Computed values

| Crystal | Space group | Case | Method | Result |
|---|---|---|---|---|
| Sr4Co3O10 | P21/c, no. 14 | face: (0 1 0) | r2SCAN | γ_(010) for the most stable termination 0.71 J/m2 |
| Ba2PdGe3 | Fmmm | face: (0 1 0) | r2SCAN | γ_(010) for the most stable termination 0.71 J/m2 |
| YMn2GeC | Cmcm | face: (0 1 0) | r2SCAN | γ_(010) for the most stable termination 1.73 J/m2 |
| Y2B3C2 | Cmmm, no. 65 | face: (0 1 0) | r2SCAN | γ_(010) for the most stable termination 1.63 J/m2 |
| NbGaSi | Cmcm, no. 63 | face: (0 1 0) | r2SCAN+rVV10 | γ_(010) for the most stable termination 1.88 J/m2 |
| W5Mo7 | P2/m, no. 10 | face: (0 1 0) | r2SCAN | γ_(010) for the most stable termination 3.05 J/m2; work function Φ of the (010) surface (lowest-energy termination) 4.50 eV |
| orthorhombic perovskite CaZrO3 | - | face: (0 1 0) | r2SCAN | γ_(010) for the most stable termination 1.18 J/m2 |
| Hf3AlN | Cmcm, no. 63 | face: (0 1 0) | r2SCAN | γ_(010) for the most stable termination 2.23 J/m2 |